First-principles data

Sc$_{2}$SbSe(11-20) in P-6m2 (film 7.9 angstroms in thickness) was studied in r2SCAN, where its γ$_{surf}$ equals 0.9 J/m².
LiLuSTe(11-20) in P3m1 (film 12.2 angstroms in thickness) was studied in PET-OMAD-S+D3(BJ) (machine-learned potential), where its γ$_{surf}$ equals 0.8 J/m².
Within HSE06, CaLaCuTe$_{3}$(010) in P2$_{1}$/m (film 8.6 angstroms in thickness) is found to have a γ$_{surf}$ of 0.5 J/m².
InGa$_{4}$P$_{5}$(11-20) in R3m (film 5.9 angstroms in thickness) was studied in PBEsol, where its γ$_{surf}$ equals 0.8 J/m².
Within r²SCAN+SOC, the (001) surface of UTcC2 in Pnma (16.4 Å film) (remark: doubtful: it includes the strain energy of another functional's geometry) is found to have a γ$_{surf}$ of 2.8 J/m².
Mg$_{3}$Sc$_{4}$Cu(110) in P4/mmm (film 11.5 angstroms in thickness) was studied in HSE06 (remark: doubtful: it includes the strain energy of another functional's geometry), where its γ$_{surf}$ equals 1.2 J/m².
Within MACE-MPA-0+D3(BJ) (machine-learned potential), K$_{3}$Cl$_{2}$I(11-20) in P-3m1 (film 11.4 angstroms in thickness) is found to have a γ$_{surf}$ of 0.4 J/m².
Within r²SCAN+rVV10, RbLiRuF$_{6}$(11-20) in P312 (film 10.6 angstroms in thickness) (remark: doubtful: it includes the strain energy of another functional's geometry) is found to have a γ$_{surf}$ of 0.8 J/m².